r2SCAN0 predicts that Al2SrO4 [P21] has a static dielectric constant of 8.5.
Boltzmann equation in r2SCAN+U gives MoYO3 [Pnma] a share of the lattice thermal conductivity that is tunnelling between modes at 300 K by the Boltzmann equation in r2SCAN+U of 29.49 % and a mean width of the phonons, as a share of their frequency, in r2SCAN+U at 300 K of 6.5 %.
PBE0 gives monoclinic Y2O3 [C2/m] a computed band gap of 6.38 eV. In experiments on Y2O3 (Ia-3), the band gap is 5.6 eV (approximate).
r2SCAN+rVV10 predicts that Ga2SbS4 [P4/nnc] has a formation energy of -0.66 eV/atom.
DFT (r2SCAN) predicts that Zn7Sr2 [Cmcm] has a volume of 19.6 Å³/atom.
DFT (r2SCAN) predicts that V2TaC [Cmcm] has a highest vibration at Γ, without the longitudinal shift of 570 cm⁻¹.
DFT (r2SCAN) predicts that ScBa2As2 [Ibam] has a width of the hyperbolic range of photon energy of 0.05 eV, a chroma C* of 8, a lightness L* of 58, a redness a* of 0.00, a yellowness b* of -8 and a least plasma energy over polarisations of 0.78 eV.
r2SCAN, intrinsic part, bands filled at 300 K gives Zr5Sn3B [P63/mcm] a spin Hall conductivity in r2SCAN with the spin along its own flow of 155 ħ/e S/cm and a spin Hall conductivity in r2SCAN of -111 ħ/e S/cm.
DFT (PBEsol) predicts that Y2Te [I4/mmm] (wavelength: 633, thickness: 10) has a least plasma energy over polarisations of 2.09 eV, a ratio of the second-greatest to the greatest of the three principal plasma energies of 1, a reflectance at 633 nm of 54 %, a plasmonic quality −ε1/ε2 at 633 nm of 0.23, a lightness L* of 76 and a redness a* of -2.
DFT (r2SCAN) gives SnHgK2Te4(100) [I-42m] a surface energy of 0.20 J/m2.
DFT (r2SCAN) predicts that Cu2AgAsTe4(001) [I-42m] has a surface energy of 0.36 J/m2.
AMSET without the carriers' screening of phonons (r2SCAN's bands fitted to HSE06's, with spin-orbit coupling) gives ordered KTe0.5Se1.5 [P21/c] a mobility of electrons at 900 K by AMSET of 2 cm²/(V s), a peak power factor with electrons at 900 K by AMSET of 3.7 μW/(cm K²), a Seebeck coefficient with 10¹⁹ electrons per cm³ at 900 K by AMSET of -526 μV/K, a peak figure of merit with electrons at 900 K for an assumed lattice of 0.29, a mobility of electrons at 900 K by AMSET along the second-best axis of 2 cm²/(V s) and a rate at which polar phonons scatter electrons in the pure crystal at 900 K of 774.4 per ps.
r2SCAN+rVV10 predicts that Pd3Rb2S4 [Fmmm] has a computed least direct gap of 1.40 eV.
DFT (r2SCAN) gives trirutile Ta2NiO6(110) an ionization energy of 6.77 eV.
DFT (r2SCAN) predicts that Sn6Ru4Y [I-42m] has a density of 8.65 g/cm³, an energy above competing phases of -35 meV/atom, a cohesive energy of 4.74 eV/atom and a states at Fermi level of 0.64 per eV per atom.
DFT (r2SCAN) predicts that Th3N4 [R-3m] has a formation energy of -1.84 eV/atom. Measurements on it find a formation enthalpy of -309.6 kcal/mol (298 K, reaction bomb calorimetry).